## Mg6In5Al (space group Immm, #71)
r2SCAN results
colour CIELAB (L*): 93
colour CIELAB (a*): -1
colour CIELAB (b*): -1
colour CIELAB (C*): 1

## Pd4Zn3In2 (space group C2/m)
r2SCAN results
colour CIELAB (L*): 80
colour CIELAB (a*): 7
colour CIELAB (b*): 13
colour CIELAB (C*): 15

## HfNbAg (space group P4/nmm, #129)
r2SCAN results
colour CIELAB (L*): 80
colour CIELAB (a*): -4
colour CIELAB (b*): 0.00
colour CIELAB (C*): 4

## As2Se (space group P-3m1)
r²SCAN+rVV10 results
colour CIELAB (L*): 81
colour CIELAB (a*): 0.00
colour CIELAB (b*): -4
colour CIELAB (C*): 4

## Zr2Ga (space group P63/mmc)
r2SCAN results
colour CIELAB (L*): 76
colour CIELAB (a*): 0.00
colour CIELAB (b*): -3
colour CIELAB (C*): 3

## Sc5ZrNi6 (space group Cmmm, #65)
r2SCAN results
colour CIELAB (L*): 67
colour CIELAB (a*): 2
colour CIELAB (b*): -2
colour CIELAB (C*): 3

## Ca2LaGaO (space group P4/mmm, #123)
r2SCAN results
colour CIELAB (L*): 73
colour CIELAB (a*): 0.00
colour CIELAB (b*): 0.00
colour CIELAB (C*): 1

## ZrPt5Zn4 (space group P4/mmm, #123)
r2SCAN results
colour CIELAB (L*): 81
colour CIELAB (a*): 1
colour CIELAB (b*): 9
colour CIELAB (C*): 9

## Sc3As2Te (space group P6_3/mmc, #194)
r2SCAN results
colour CIELAB (L*): 65
colour CIELAB (a*): 0.00
colour CIELAB (b*): -5
colour CIELAB (C*): 5

## Cu4Zn3 (space group I4/mmm)
r2SCAN results
colour CIELAB (L*): 90
colour CIELAB (a*): -2
colour CIELAB (b*): 32
colour CIELAB (C*): 32

## ScPd2Ga2Sn (space group P-3m1)
r2SCAN results
colour CIELAB (L*): 82
colour CIELAB (a*): -1
colour CIELAB (b*): 9
colour CIELAB (C*): 9

## Y2CoCuGe4 (space group Amm2)
r2SCAN results
colour CIELAB (L*): 76
colour CIELAB (a*): 3
colour CIELAB (b*): -1
colour CIELAB (C*): 3

## La2Pt6AlB (space group I4mm, #107)
r2SCAN results
colour CIELAB (L*): 79
colour CIELAB (a*): 2
colour CIELAB (b*): 2
colour CIELAB (C*): 3

## Nb3SiC (space group Cmcm, #63)
r2SCAN results
colour CIELAB (L*): 78
colour CIELAB (a*): 0.00
colour CIELAB (b*): 3
colour CIELAB (C*): 3

## Ba2La4As3O2 (space group I4/mmm)
r²SCAN+rVV10 results
colour CIELAB (L*): 57
colour CIELAB (a*): 0.00
colour CIELAB (b*): -13
colour CIELAB (C*): 13

## Ba2ZnGa2 (space group Immm, #71)
r2SCAN results
colour CIELAB (L*): 74
colour CIELAB (a*): -1
colour CIELAB (b*): 6
colour CIELAB (C*): 6

## Co2Ir (space group Immm)
r2SCAN results
colour CIELAB (L*): 84
colour CIELAB (a*): 0.00
colour CIELAB (b*): 2
colour CIELAB (C*): 2

## Mg2Rh5Ge (space group Pbam)
r2SCAN results
colour CIELAB (L*): 82
colour CIELAB (a*): 1
colour CIELAB (b*): 0.00
colour CIELAB (C*): 1

## MnNi5Si (space group P4/mmm, #123)
r2SCAN results
colour CIELAB (L*): 83
colour CIELAB (a*): 0.00
colour CIELAB (b*): 2
colour CIELAB (C*): 2

## Cu6TiMoSe8 (space group P-42m, #111)
r2SCAN results
colour CIELAB (L*): 62
colour CIELAB (a*): -2
colour CIELAB (b*): -4
colour CIELAB (C*): 5

## Y4Ir3Ag (space group R-3m, #166)
r2SCAN results
colour CIELAB (L*): 77
colour CIELAB (a*): 2
colour CIELAB (b*): 17
colour CIELAB (C*): 17

## Pd4SnTe5 (space group C2/m)
r²SCAN+rVV10 results
colour CIELAB (L*): 82
colour CIELAB (a*): -1
colour CIELAB (b*): 3
colour CIELAB (C*): 3

## Ca4ZnGa3 (space group Pmm2, #25)
r2SCAN results
colour CIELAB (L*): 79
colour CIELAB (a*): 9
colour CIELAB (b*): 2
colour CIELAB (C*): 9

## Ca2RhO3 (space group Immm, #71)
r2SCAN results
colour CIELAB (L*): 44
colour CIELAB (a*): 0.00
colour CIELAB (b*): -4
colour CIELAB (C*): 4